DFT results

With RPBE//r2SCAN+rVV10, we obtain for the etch step F(g) → F (on the site's own Si), with the surface's Si-Si parted (the first reaction of F• near the Si-Ge dimer bond of (*GeF)(*Si)2SiF) on Si0.5Ge0.5(100)-(2×1) with its dimer atoms each bearing one F (at a site where one Si atom starts bonded to F at 1.59, Si at 2.35, Si at 2.36, Ge at 2.47 Å, 1.22 nm² cell) (remark: not checked against measurements; its electronic state is in doubt; one random arrangement of the alloy) a reaction energy (from the separated reactants to the product) of -3.23 eV.
Calculations on an added N atom (bonded to 1 H at 1.02 Å, 2 Ga at 1.90 to 1.91 Å and 1 Zn at 2.00 Å; 6.7 Å into the amorphous InGaZn4O7 from the interface) at N on O's site with added H (charge 0; 6.8 Å into the amorphous InGaZn4O7 from the interface) in a stack of a-HfO2/a-InGaZn4O7 stack with HSE06 (remark: one small model of the interface) yield an intrinsic-atomic-orbital (IAO) charge of N (ground state) of -1.04 e.
With r²SCAN, we obtain for interstitial O atom in the vicinity of the a-HfO2/a-SiO2 interface (5.3 Å into the amorphous HfO2 from interface 1, bonded to 2 O at charge +2, bonded to 3 Hf at charge -2) (remark: one site in one model; a metastable level in HSE06; the glass itself may hold the carrier; the defect moves or rebonds away from this site; not converged with the cell's size; the same calculation in HSE06 missed its lab check) a transition level above valence band of amorphous HfO2 (+1/0) of 0.20 eV.
With r2SCAN+rVV10, we obtain for a surface O atom (bonded to 4 Hf; 2.7 Å below the adsorbate-free surface's top heavy atom) beside intact adsorbed MoF6 on bare monoclinic HfO2(001) (coverage 0.95 per nm²) (remark: the surface is metastable, as it has a lower form; partly dissociated, with a bond stretched by over 18%; at best metastable, as a reacted form is lower; a bond of the surface opens) a shortest bond length O-Hf of 2.05 Å and a longest bond length O-Hf of 2.51 Å.
Calculations on a neutral Al atom on Ge's site in 2×1-reconstructed clean Ge(001) surface at −3.0% biaxial in-plane strain (1.20 nm² cell) with RPBE//r2SCAN+rVV10 (remark: r2SCAN+rVV10 missed its lab check) yield a segregation energy from the ninth atomic layer to the top atomic layer (negative if favourable) of -0.25 eV, a segregation energy from the ninth atomic layer to the second atomic layer (negative if favourable) of -0.05 eV, a segregation energy from the ninth atomic layer to the third atomic layer (between the dimer rows) (negative if favourable) of -0.19 eV, a segregation energy from the ninth atomic layer to the third atomic layer (under a dimer row) (negative if favourable) of -0.12 eV, a segregation energy from the ninth atomic layer to the fourth atomic layer (between the dimer rows) (negative if favourable) of -0.08 eV and a segregation energy from the ninth atomic layer to the fourth atomic layer (under a dimer row) (negative if favourable) of 0.02 eV.
With r2SCAN+rVV10, we obtain for the band of the wag of NH2 bonded to Hf and Si (the higher in wavenumber of 2 such; one mode per cell) at the reacting site after the step N-H* + N-Hf(NH2)3* → (N)2Hf(NH2)2* + NH3 (earlier: HfCl4 binds at N-H and loses Cl as HCl, then NH3 replaces the grafted group's Cl with NH2, releasing HCl (three times)) on (0001)-oriented β-Si3N4 with 6.0 NH2 and 6.0 NH surface species per nm² (1.5 nm² cell) (remark: such values missed their lab check in r2SCAN+rVV10; the product may have lower forms) a harmonic wavenumber of 858 cm-1.
Calculations on the dissociation of adsorbed CH3CH2I into CH3CHI* and H* on Ru(0001) bearing 1.3 1,5-cyclooctadiene per nm² (1.59 nm² cell, cod: 1,5-cyclooctadiene) with r2SCAN+rVV10//rev-vdW-DF2 (remark: the same calculation in rev-vdW-DF2 missed its lab check on clean surfaces' barriers; a lower path, on which other bonds change too, may exist; a reactant or product has no intact minimum; the clean surface's cell may differ in width; the clean surface's value is doubtful; further bonds break past the saddle) yield an energy of the transition state less that on the clean surface, both relative to the gas of 1.02 eV.
With r2SCAN on r2SCAN+rVV10 geometries, we obtain for an N atom (in C2H6N; bonded to 2 C, and to 2 W of the surface) of the adsorbed product of the step Ti(NMe2)4 → Ti(NMe2)3* + NMe2* on W(110)-(2×1)-O (θ = 1/2, 3-fold hollow sites) (coverage 0.88 per nm²) (remark: the product may have lower forms) a Bader charge of N (ground state) of -1.21 e, a Bader charge of N (with the core hole, counting its charge) of -1.18 e and an adsorbate's gain of Bader electrons with the core hole (which overstates the charge transfer) of 0.55.